Computed values

## cubic BaNbF7 (No. 205)
HSE06 hybrid DFT results
computed band gap Eg: 7.15 eV

## monoclinic Ba2GeS5 (No. 8)
HSE06 hybrid DFT results
computed band gap Eg: 2.51 eV

## triclinic SrWN3 (No. 1)
HSE06 hybrid DFT results
computed band gap Eg: 1.99 eV

## C17H11ClO2 (P21)
r2SCAN+rVV10 results
computed band gap Eg: 2.33 eV

## ferrosilite (ferrous metasilicate) (No. 61)
HSE06 hybrid DFT results
computed band gap Eg: 3.22 eV

## trigonal PbCrOsO6 (No. 149)
r2SCAN meta-GGA results
computed band gap Eg: 0.16 eV

## LiTlZnS2 (I-4m2)
HSE06 hybrid DFT results
computed band gap Eg: 2.57 eV

## Sr3V5O12 (I41/acd)
HSE06 hybrid DFT results
computed band gap Eg: 2.04 eV

## K2VCl4F2 (C2/m)
HSE06 hybrid DFT results
computed band gap Eg: 3.02 eV

## monoclinic SnIrS (No. 14)
HSE06 hybrid DFT results
computed band gap Eg: 0.75 eV

## monoclinic BiTiSe2 (No. 15)
HSE06 hybrid DFT results
computed band gap Eg: 0.00 eV

## monoclinic Sc5Zn (No. 12)
r2SCAN meta-GGA results
computed band gap Eg: 0.00 eV

## monoclinic CuNiFe4O8 (No. 12)
r2SCAN+U results
computed band gap Eg: 0.85 eV

## Sc2Ti4O9 (Cc)
HSE06 hybrid DFT results
computed band gap Eg: 2.11 eV

## beta-selenium dioxide (No. 26)
HSE06 hybrid DFT results
computed band gap Eg: 5.20 eV

## hexagonal Ce3BeCrS7 (No. 173)
HSE06 hybrid DFT results
computed band gap Eg: 2.09 eV

## monoclinic C6H4AgN3O3 (No. 14)
HSE06 hybrid DFT results
computed band gap Eg: 3.69 eV

## rhombohedral PuZnPO (No. 166)
HSE06 hybrid DFT results
computed band gap Eg: 1.55 eV

## rhombohedral In3CrF6 (No. 148)
HSE06 hybrid DFT results
computed band gap Eg: 2.11 eV

## C13H10CrO5 (P-1)
HSE06 hybrid DFT results
computed band gap Eg: 3.19 eV

## tetragonal La2MnAlO6 (No. 123)
r2SCAN+U results
computed band gap Eg: 0.00 eV

## monoclinic Tl3Pb2US6 (No. 12)
HSE06 hybrid DFT results
computed band gap Eg: 2.36 eV

## monoclinic K2IrTe3O12 (No. 12)
HSE06 hybrid DFT results
computed band gap Eg: 1.70 eV

## rhombohedral CaHfBi2 (No. 160)
HSE06 hybrid DFT results
computed band gap Eg: 0.00 eV

## C15H21BrO (P21)
HSE06 hybrid DFT results
computed band gap Eg: 5.49 eV

## orthorhombic CaCu6Zn6 (No. 71)
r2SCAN meta-GGA results
computed band gap Eg: 0.00 eV

## orthorhombic Mg3Au2Al (No. 72)
r2SCAN meta-GGA results
computed band gap Eg: 0.00 eV

## orthorhombic VSb (vanadium antimonide) (No. 51)
r2SCAN+rVV10 results
computed band gap Eg: 0.00 eV

## rhombohedral SrZnPBr (No. 166)
r2SCAN+rVV10 results
computed band gap Eg: 1.28 eV

## BaSrPdO3 (Imm2)
HSE06 hybrid DFT results
computed band gap Eg: 2.04 eV

## monoclinic Pt3Sn2Ge2 (No. 12)
r2SCAN meta-GGA results
computed band gap Eg: 0.00 eV

## monoclinic AcN2 (No. 15)
r2SCAN meta-GGA results
computed band gap Eg: 0.00 eV